LAK run on ordered Hf0.5Zr0.5N in P4/mmm, tetragonal, +1% uniaxial strain along [100] finished: D(E) averaged from about 0.2 eV below to about 0.2 eV above EF = 0.314 states/eV per atom, average Fermi velocity = 10.02 10⁵ m/s, E_strained − E_unstrained = 1.174 meV/atom, longitudinal stress in uniaxial tension (+) or compression (−) = 3.315 GPa
GGA-PBEsol run on HfNbO4 in P-4m2, at 10 GPa finished: D(E) averaged from about 0.2 eV below to about 0.2 eV above EF = 0.650 states/eV per atom
RPBE run on stannane in Cmcm, orthorhombic finished: D(E) averaged from about 0.2 eV below to about 0.2 eV above EF = 0.141 states/eV per atom
r²SCAN+rVV10 run on B1 hafnium nitride finished: D(E) averaged from about 0.2 eV below to about 0.2 eV above EF = 0.303 states/eV per atom, average Fermi velocity = 10.93 10⁵ m/s